First-principles data

Ir in Fm-3m, randomly placed W atoms on Ir sites, 2.9 per 100 lattice sites, atoms at rest, averaged over directions by LDA + Kubo-Greenwood on PBEsol geometries (remark: spin-orbit coupling, which is left out, would probably raise it) → ρ_res 5.9 micro-ohm cm, ratio of residual resistivity ρ0 to defect content 2.0 μΩ cm per % of sites